[GGA-PBE] rhombohedral KSbS₂ in R3̄m: density = 3.509 g/cm³, mean distance to the nearest neighbour = 2.904 Å, lattice constant a = 4.068 Å, lattice constant c = 22.28 Å, mean distance from the Sb site to its 6 nearest neighbours = 2.803 Å [experiment: KSbS2 (C2/c): density 3.19 g/cm³ (direct density measurement)]
[GGA-PBEsol] hexagonal SiSn in P6₃/mmc: density = 5.557 g/cm³, mean distance to the nearest neighbour = 2.810 Å, lattice constant a = 3.793 Å, lattice constant c = 7.041 Å, shortest distance from Sn to another atom = 2.810 Å
[DFT-LDA] Ba4HfZr3O12 in Im-3m, +2% biaxial strain in the (001) plane: density = 6.717 g/cm³, mean distance to the nearest neighbour = 2.256 Å, shortest distance from O to its first shell of neighbours = 2.046 Å, longest distance from O to its first shell of neighbours = 2.131 Å, strain normal to the (001) plane = -0.938 %
[GGA-PBE] cubic MgCNi₃ in Pm3̄m, +1.6% uniaxial strain along [001]: density = 6.277 g/cm³, mean distance to the nearest neighbour = 2.068 Å, shortest distance from Ni to its first shell of neighbours = 1.903 Å, longest distance from Ni to its first shell of neighbours = 1.940 Å, mean transverse strain = -0.384 %